First-principles data

monoclinic Li₂Se₃Si (Cc) by SevenNet-l3i5 (machine-learned potential) → volume 23.7 Å3/atom
monoclinic Cl₆CsFr₂I₃ (C2/m) by PET-MAD-S 1.6 (machine-learned potential) → volume 35.4 Å3/atom
monoclinic ordered LiZnAs₀.₅P₀.₅ (Cm), uniaxial strain ε = +1.2% along [100] by SevenNet-l3i5 (machine-learned potential) → volume 16.3 Å3/atom
trigonal BaLaP₂Pd₂ (P-3m1) by PET-OMat-S (machine-learned potential) → volume 23.1 Å3/atom